{"compound": "HfO2 (amorphous, bare surface)", "system": "reaction [C6H5N]H* + HfCl4 → [C6H5N]HfCl3* + HCl at a full inhibitor layer of aniline (bound by aniline → C6H6N* + H*; 1.7 per nm²), less one molecule per cell,, 10 Pa gas pressure, 1.19 nm² cell", "method": "transition-state theory on ωB97M-V//r²SCAN+rVV10", "remark": "not checked against measurements; from a constrained structure, not a true saddle; one patch of a glass that a learned potential made; the reference layer relaxed to a lower form; the true top may be higher; with estimated vibrations", "log10 of the site-normalized net reaction rate in s⁻¹ at 150 °C, with competing channels neglected": -11.7, "log10 of the site-normalized net reaction rate in s⁻¹ at 250 °C, with competing channels neglected": -6.9, "log10 of the site-normalized net reaction rate in s⁻¹ at 350 °C, with competing channels neglected": -3.7}